Computed values

polar Pca2_1 Hf0.5Zr0.5O2(001) slab between the Ti faces of two TiN(111) electrodes shorted together, 8 cation planes thick, ordered alloy, rock-salt TiN strained to fit the film, abrupt single-domain model, polarization counted from cubic fluorite, with 1/2 O removed and 1/2 N added for each outermost cation at its top interface
functional: TASK on r2SCAN+rVV10 geometries
remark: not checked against measurements
average electron barrier of the two contacts, poled up minus poled down: 0.04 eV